Simulation summary

Au₃AgMg₂Y₃ in Amm2, #38 by DFT (r2SCAN) -> hyperbolic bandwidth 0.00 eV, average interband ε₂ between 800 and 2500 nm 37
La₆PSe₅ in C2/m, #12 by r2SCAN+rVV10 -> hyperbolic bandwidth 0.00 eV, average interband ε₂ between 800 and 2500 nm 5.3